Computed values

Within ωB97M-V/SMD//B3LYP-D4, the aqueous oxidation of the Ga-P bond of Ga(OH)2(H2O)-PH2 (a cluster model of GaP) by H2O2 (3 further explicit waters, etchant at 1 mol/L, multistep oxidation) (remark: this method missed its lab check; probably too high, as this functional overestimates saddles with a long O-O bond; the metal has fewer neighbors than in many solids, so may react far more easily than its film; the metal may hold too few waters; ωB97M-V's barriers on metals are below measured ones) is found to have a continuum solvation component of the Gibbs free energy barrier at 25 °C of -22.0 kJ/mol, a ZPE correction to the activation free energy at 25 °C of -13.7 kJ/mol, a thermal correction to ΔH‡ at 25 °C (ZPE not included) of 2.2 kJ/mol and a −TΔS‡ at 25 °C of -4.5 kJ/mol.